Simulation summary

compound & space group & case & theory & remark & result & measured \\
\hline
PbVO3 & P4mm & -0.8% biaxial strain in the (110) plane & r2SCAN meta-GGA & - & unit-cell edge length a 3.777 Å; lattice constant c 4.730 Å; density 7.535 g/cc; average nearest-neighbor distance 1.936 Å; min. Pb–1NN distance 2.403 Å; longest Pb–X distance (X = first-shell neighbor) 2.403 Å & unstrained PbVO3 (tetragonal, P4mm): a = 3.8, c = 4.67 Å \\
YNiGa3Ge & I4mm & - & DFT (PBE) & - & atomic volume 17.9 Å^3/atom & - \\
IrCo$_2$Al & P4/mmm & - & DFT (PBE) & - & C$_{12}$ 100.9 GPa; C$_{13}$ 196.0 GPa; C$_{33}$ 251.6 GPa; C$_{44}$ 175.5 GPa; largest on-site spin moment 1.107 μB; direction-averaged Drude plasma frequency 4.780 eV & - \\
LaNiHgSi & Cmmm & - & SevenNet-0 (machine-learned potential) & - & bulk elastic modulus 81 GPa & - \\
ordered Sn$_{0.5}$Ge$_{0.25}$Si$_{0.25}$ & Cm & +1.6% uniaxial strain along [100] & PET-OMat-S (machine-learned potential) & - & strain-induced change in total energy 1.880 meV atom⁻¹; uniaxial stress (tension positive) 1.311 GPa & - \\
Sn$_2$HfGeSi$_2$N$_8$ & Pm & +1.6% biaxial strain in the (001) plane & DFT (PBEsol) & - & calculated energy band gap 1.72 eV & - \\
KYSn$_2$O$_6$ & Amm2 & at 2.5 GPa & DFT (PBEsol) & - & calculated lowest direct band-gap energy E$_{dir}$ 2.516 eV & - \\
InGaNb$_2$S$_4$Se$_4$ & - & freestanding sheet & PW91 & doubtful & ionization potential 5.57 eV & - \\
Ge5S4Se & Immm & - & DFT (PBE) & - & density 4.598 g/cc; average nearest-neighbor distance 2.715 Å; unit-cell edge length a 3.873 Å; b-axis length 5.488 Å; lattice constant c 19.38 Å; Ge-site bond length averaged over the 6 nearest neighbours 2.742 Å & - \\
ordered Hf$_{0.2}$Zr$_{0.8}$O$_2$ & R$\bar{3}$m & at 3 GPa & DFT (PBE) & - & electron effective mass 0.87 m0 & - \\
indium monoantimonide & R$\bar{3}$m & on the lattice of AlSb & r2SCAN meta-GGA & - & density of states N(E) averaged over approximately E$_F$ ± 0.2 eV 0.467 states/eV per atom; average electron speed at the Fermi level 14.85 10⁵ m/s & - \\
LaFe$_3$CoB & P6/mmm & - & DFT (PBE) & - & unit-cell edge length a 5.168 Å; lattice constant c 7.038 Å & - \\